InGaZnO4 in a low-density amorphous state at 5.53 g/cm³, In atom (with a share of the trapped electrons; neighbours O at 2.09, 2.11, 2.23 and 2.39 Å; nearest metal In at 2.87 Å; 3.2 Å from the defect) at interstitial H (charge -1; as a hydroxyl; nearest metals Ga at 2.3 Å, Zn at 2.6 Å, In at 2.8 Å, In at 2.8 Å and Zn at 2.9 Å) | LAK on r2SCAN geometries (remark: such values missed their lab check, which had only other elements; a learned potential made the glass; it may ionize in a larger cell; metals trap two of the electrons, and in HSE06 such forms are almost never as stable as charge +1; includes a lasting rearrangement of the glass) | quadrupole coupling constant C_Q of ¹¹⁵In 333 MHz | electric-field-gradient (EFG) asymmetry η 0.75